We ran MACE-MPA-0 (machine-learned potential) on PtI2Br (space group C2/c) (+2% biaxial strain in the (001) plane, other dimensions held) and found that its total energy per atom referenced to zero strain is 1.204 meV per atom and its ⟨σ∥⟩ (tension positive) is 0.258 GPa.
We ran HSE06 on orthorhombic HfRhP (space group Pnma, orthorhombic) (+3% biaxial strain in the (001) plane, other dimensions held) and found that its total energy per atom referenced to zero strain is 38.72 meV per atom and its ⟨σ∥⟩ (tension positive) is 12.88 GPa.
When trigonal Cu6Hf2TaAs6 (space group P-31m, trigonal) (+3% biaxial strain in the (11-20) plane) is calculated with PET-OMAD-S (machine-learned potential), the total energy per atom referenced to zero strain is 11.77 meV per atom and the ⟨σ∥⟩ (tension positive) is 3.835 GPa.
We ran EAM (force field) on tetragonal Fe2CoNi (space group P4/mmm, tetragonal) (-4.5% biaxial strain in the (110) plane, other dimensions held) (remark: doubtful: it relaxed to a cell whose proportions differ from the given one's by over 8%) and found that its total energy per atom referenced to zero strain is 62.69 meV per atom and its ⟨σ∥⟩ (tension positive) is -22.10 GPa.
When RhCo3 (space group P-6m2) (-0.5% uniaxial strain along [0001]) is calculated with CHGNet 0.3.0 (machine-learned potential), the total energy per atom referenced to zero strain is 0.198 meV per atom and the uniaxial stress (+ tensile, − compressive) is -1.089 GPa.
When rhombohedral MnFeCo4Ga2 (space group R3m, rhombohedral) (+2.4% biaxial strain in the (11-20) plane) is calculated with MACE-MPA-0 (machine-learned potential), the total energy per atom referenced to zero strain is 14.29 meV per atom and the ⟨σ∥⟩ (tension positive) is 7.578 GPa.
We ran EAM (force field) on tetragonal FePt4Ni4 (space group I4/mmm, tetragonal) (-2.4% uniaxial strain along [100]) and found that its total energy per atom referenced to zero strain is 4.215 meV per atom and its uniaxial stress (+ tensile, − compressive) is -4.763 GPa.
We ran MACE-MPA-0 (machine-learned potential) on RbYbSe2 (space group R-3m) (+1% biaxial strain in the (0001) plane, other dimensions held) (remark: doubtful: it relaxed to a cell whose proportions differ from the given one's by over 8%) and found that its total energy per atom referenced to zero strain is 1.193 meV per atom and its ⟨σ∥⟩ (tension positive) is 0.562 GPa.